{"formula": "monoclinic HfSn₂N₄", "sg": "#6", "case": "on the lattice of GeSn2N4", "xc": "GGA-PBEsol", "average distance from each atom to its closest neighbor [Å]": 2.009, "mean distance d_avg of the 4 nearest atoms from the Hf site [Å]": 2.012}
{"formula": "wurtzite BeTe", "sg": "P63mc", "xc": "PBE0", "computed energy band gap [eV]": 3.62, "experiment": "BeTe (F-43m): band gap 2.8 eV"}
{"formula": "tetragonal LaIrGe₃", "sg": "#107", "case": "+2% biaxial strain in the (001) plane", "xc": "WC", "N(E) within ~0.2 eV of E_F [states/eV per atom]": 0.344}
{"formula": "orthorhombic CaF₂", "sg": "#26", "xc": "GGA-PBEsol", "energy relative to the Pnma phase [meV/atom]": 148.1}
{"formula": "Zr2TiTaSi8", "sg": "P2", "case": "+2.25% shear strain between [100] and [010]", "xc": "GGA-PBEsol", "average distance from each atom to its closest neighbor [Å]": 2.562, "shortest Zr–neighbor distance in the first coordination shell [Å]": 2.639, "longest Zr bond length in the first coordination shell [Å]": 2.895}
{"formula": "WZr3Te8", "sg": "Imm2", "xc": "rev-vdW-DF2", "mean atomic volume [Å³ per atom]": 29.0}
{"formula": "Pr2MnN2Cl2", "sg": "I4/mmm", "xc": "MACE-MPA-0 (machine-learned potential)", "incompressibility [GPa]": 59}
{"formula": "Mg2InVO6", "sg": "Cc", "case": "+1% biaxial strain in the (001) plane", "xc": "GGA-PBE", "computed energy band gap [eV]": 2.08}